Simulation summary

When an ordered monolayer of the phosphonic acid C12H11O3P (R-PO(OH)2 → RPO3H* + ½ H2, R = biphenyl-4-yl) on bare Ni(111) surface (grafting density 3.85 molecules/nm², 2 per simulation cell) is calculated with rev-vdW-DF2 (remark: this kind of calculation missed its lab check; such changes were mostly too negative), the change in work function on coating is -2.00 eV.
We ran r²SCAN ΔSCF on an In atom (neighbours O at 2.11, 2.11, 2.17 and 2.22 Å; H at 1.77 Å; nearest metal Zn at 3.18 Å; 1.77 Å from the defect) at an O vacancy holding one H (charge -1; as H on metal; the missing O was bonded to 3 In; nearest metals In at 1.9 Å, In at 2.0 Å, In at 3.4 Å, In at 3.5 Å and Zn at 3.5 Å) in amorphous indium-zinc oxide (5:1 In:Zn) (remark: not checked against measurements; a learned potential made the glass; it may ionize in a larger cell; metals trap two of the electrons, and in HSE06 such forms are almost never as stable as charge +1; without the cell's charged background, about 0.2 eV higher per unit of positive charge) and found that its core-level In 3d binding-energy shift (relative to its element's mean in the defect-free film) is 0.15 eV.